Computed values

As vacancy in the interface region of Al2O3 on As-terminated In0.5Ga0.5As(001), distance into In0.5Ga0.5As from interface 1 of 9.7 Å, interface 1 being the upper (001) face of In0.5Ga0.5As with As termination, against Al2O3, neighbours 2 Ga + 2 In by hybrid DFT (HSE06) (remark: one site in one model; one charge is only metastable; this method missed its lab check) => Franck–Condon (vertical) charge transition level, 0 → +1, above the In0.5Ga0.5As valence band edge 0.34 eV, reorganisation energy released in charge state +1 after vertical charge transition from 0 0.42 eV, configuration coordinate displacement ΔQ for the +1/0 transition 6.3 amu^½ Å